r²SCAN run on Au, point defect V_Au (remark: the same calculation in PBEsol missed its lab check) finished: relaxation volume = -6.9 Å³, slope of the formation energy with tensile biaxial strain in the (111) plane = 36 meV/%, slope of the formation energy with tensile strain under uniaxial stress along [100] = 4 meV/%
HSE run on diamond cubic Si [Fd-3m], interstitial As, in its lowest form at each charge finished: relaxation volume (charge 0) = 19.3 Å³, slope of the formation energy with tensile biaxial strain in the (001) plane (charge 0, minimum over orientations) = -153 meV/%, slope of the formation energy with tensile biaxial strain in the (001) plane (charge 0, maximum over orientations) = -147 meV/%, slope of the formation energy with tensile strain under uniaxial stress along [110] (charge 0, minimum over orientations) = -159 meV/%, slope of the formation energy with tensile strain under uniaxial stress along [110] (charge 0, maximum over orientations) = 16 meV/%
GGA-PBEsol run on W, point defect Cd_W (remark: this method missed its lab check) finished: relaxation volume = 2.5 Å³, slope of the formation energy with tensile biaxial strain in the (110) plane = -58 meV/%, slope of the formation energy with tensile strain under uniaxial stress along [100] = -22 meV/%
r²SCAN run on Mo, point defect Pd_Mo (remark: the same calculation in PBEsol missed its lab check) finished: relaxation volume = -0.7 Å³, slope of the formation energy with tensile biaxial strain in the (110) plane = 13 meV/%, slope of the formation energy with tensile strain under uniaxial stress along [100] = 6 meV/%
GGA-PBEsol run on MgO [Fm-3m], Ti on Mg's site next to a vacancy of Mg, in the lowest form on its migration path (remark: not checked against measurements) finished: relaxation volume (charge 0) = 0.3 Å³
HSE run on In1 P1, point defect Ti_In, most favourable atomic arrangement for each defect charge finished: relaxation volume (charge 0) = -5.4 Å³, slope of the formation energy with tensile biaxial strain in the (001) plane (charge 0, minimum over orientations) = 14 meV/%, slope of the formation energy with tensile biaxial strain in the (001) plane (charge 0, maximum over orientations) = 37 meV/%, slope of the formation energy with tensile strain under uniaxial stress along [110] (charge 0, minimum over orientations) = 7 meV/%, slope of the formation energy with tensile strain under uniaxial stress along [110] (charge 0, maximum over orientations) = 18 meV/%
r²SCAN run on Al3 Nb1 [I4/mmm], point defect Cu_Nb, D0₂₂ phase finished: relaxation volume (256-site supercell) = -2.5 Å³, distance from the defect atom to the nearest Al atom = 2.67 Å, Bader charge of the Cu defect atom = -0.73 e
GGA-PBEsol run on C54 TiSi2, Cr_Ti–V_Ti complex, in the lowest-energy configuration along its migration path (remark: a rival form or path lies close; not checked against measurements) finished: relaxation volume = -11.0 Å³
r²SCAN run on Al3 Cu2 [P-3m1], point defect V_Al, Wyckoff position 1a of Al finished: relaxation volume (180-site supercell) = -6.8 Å³, distance from the vacant site to the nearest Cu atom = 2.44 Å
r²SCAN (VASP) run on GaP [F-43m], Y on Ga's site at the intrinsic stacking fault on (111), charge 0 finished: relaxation volume (far from the fault) = 19.4 Å³
r²SCAN run on monoclinic ZrO2 [P21/c], point defect Cd_Zr, most favourable atomic arrangement for each defect charge (remark: not checked against measurements) finished: relaxation volume (charge -2, Fermi level at the valence band top) = 8.2 Å³, relaxation volume (charge -2, Fermi level at the conduction band bottom) = 8.0 Å³, slope of the formation energy with tensile biaxial strain in the (001) plane (charge -2, Fermi level at the valence band top) = -178 meV/%, slope of the formation energy with tensile strain under uniaxial stress along [100] (charge -2, Fermi level at the valence band top) = -107 meV/%
HSE run on 4H-SiC, O_C–F_i complex, most favourable atomic arrangement for each defect charge (remark: not checked against measurements) finished: relaxation volume (charge 0) = 10.7 Å³, slope of the formation energy with tensile biaxial strain in the (001) plane (charge 0) = -232 meV/%, slope of the formation energy with tensile strain under uniaxial stress along [100] (charge 0, minimum over orientations) = -129 meV/%, slope of the formation energy with tensile strain under uniaxial stress along [100] (charge 0, maximum over orientations) = -17 meV/%
HSEsol run on monoclinic Ga2O3, point defect Na_Ga, most favourable atomic arrangement for each defect charge (remark: not checked against measurements) finished: relaxation volume (charge 0) = 8.0 Å³, slope of the formation energy with tensile biaxial strain in the (001) plane (charge 0) = -122 meV/%, slope of the formation energy with tensile strain under uniaxial stress along [100] (charge 0) = 28 meV/%
DD-r²SCAN run on zinc-blende SiGe [F-43m], B on Ge's site next to P on Ge's site, an ordered alloy, in its lowest form at each charge (remark: not checked against measurements) finished: relaxation volume (charge 0) = -27.0 Å³, slope of the formation energy with tensile biaxial strain in the (001) plane (charge 0, minimum over orientations) = 188 meV/%, slope of the formation energy with tensile biaxial strain in the (001) plane (charge 0, maximum over orientations) = 192 meV/%, slope of the formation energy with tensile strain under uniaxial stress along [110] (charge 0, minimum over orientations) = 89 meV/%, slope of the formation energy with tensile strain under uniaxial stress along [110] (charge 0, maximum over orientations) = 93 meV/%
RPBE run on L12 Al3Sc [Pm-3m], point defect W_Sc (remark: not checked against measurements) finished: relaxation volume = -10.7 Å³, slope of the formation energy with tensile biaxial strain in the (001) plane = 87 meV/%, slope of the formation energy with tensile strain under uniaxial stress along [100] = 36 meV/%
r²SCAN run on Ag [Fm-3m], vacancy of Ag (remark: the same calculation in PBEsol missed its lab check) finished: relaxation volume = -5.6 Å³, slope of the formation energy with tensile biaxial strain in the (111) plane = 39 meV/%, slope of the formation energy with tensile strain under uniaxial stress along [100] = 5 meV/%
DD-r²SCAN run on bixbyite In2O3 [Ia-3], Os on In's site, in its lowest form at each charge (remark: not checked against measurements) finished: relaxation volume (charge +1, Fermi level at the valence band top) = -4.7 Å³, relaxation volume (charge +1, Fermi level at the conduction band bottom) = 1.0 Å³
GGA-PBEsol run on Ru, point defect In_Ru (remark: this method missed its lab check) finished: relaxation volume = 5.6 Å³, slope of the formation energy with tensile biaxial strain in the (001) plane = -126 meV/%, slope of the formation energy with tensile strain under uniaxial stress along [100] = -46 meV/%
GGA-PBEsol run on HfZrO4 [Pc], interstitial Li, an ordered alloy, in the lowest form on its migration path (remark: a rival form or path lies close; not checked against measurements) finished: relaxation volume (charge +1, Fermi level at the valence band top) = 4.5 Å³, relaxation volume (charge +1, Fermi level at the conduction band bottom) = 6.7 Å³
RPBE run on θ-TaN [P-6m2], point defect W_Ta (remark: not checked against measurements) finished: relaxation volume = -1.7 Å³, slope of the formation energy with tensile biaxial strain in the (001) plane = 52 meV/%, slope of the formation energy with tensile strain under uniaxial stress along [100] = 18 meV/%
HSE run on Al1 N1, C_N–H_i complex, most favourable atomic arrangement for each defect charge (remark: the pair may not be bound; not checked against measurements) finished: relaxation volume (charge -2, Fermi level at the valence band top) = 8.8 Å³, relaxation volume (charge -2, Fermi level at the conduction band bottom) = -5.2 Å³, slope of the formation energy with tensile biaxial strain in the (001) plane (charge -2, Fermi level at the valence band top) = -339 meV/%, slope of the formation energy with tensile strain under uniaxial stress along [100] (charge -2, Fermi level at the valence band top, minimum over orientations) = -122 meV/%, slope of the formation energy with tensile strain under uniaxial stress along [100] (charge -2, Fermi level at the valence band top, maximum over orientations) = -118 meV/%
DD-r²SCAN run on Ge, point defect Mn_Ge, most favourable atomic arrangement for each defect charge finished: relaxation volume (charge -2, Fermi level at the valence band top) = 7.8 Å³, relaxation volume (charge -2, Fermi level at the conduction band bottom) = -7.7 Å³, slope of the formation energy with tensile biaxial strain in the (001) plane (charge -2, Fermi level at the valence band top) = -47 meV/%, slope of the formation energy with tensile strain under uniaxial stress along [110] (charge -2, Fermi level at the valence band top) = -23 meV/%
r²SCAN run on Ga1 N1, point defect Cr_i, in the lowest-energy configuration along its migration path (remark: not checked against measurements) finished: relaxation volume (charge +3, Fermi level at the valence band top) = 12.9 Å³, relaxation volume (charge +3, Fermi level at the conduction band bottom) = 30.0 Å³
DD-r²SCAN run on Ga1 In1 O4 Zn1 [P2/m], point defect Ag_Ga, no cation disorder, lowest-energy defect geometry at each charge (remark: not checked against measurements) finished: relaxation volume (charge -1, Fermi level at the valence band top) = 8.5 Å³, relaxation volume (charge -1, Fermi level at the conduction band bottom) = 4.8 Å³